Simulation summary

BEEF-vdW predicts that MnTi3 (Immm, no. 71) (pressure: 3 GPa) has a density of states within about 0.2 eV of the Fermi level of 0.965 states/eV per atom and a mean Fermi velocity of 2.670 10⁵ m/s. r²SCAN+rVV10 predicts that LaZr2Ni (P4/mmm) has a volume of 22 Å³/atom.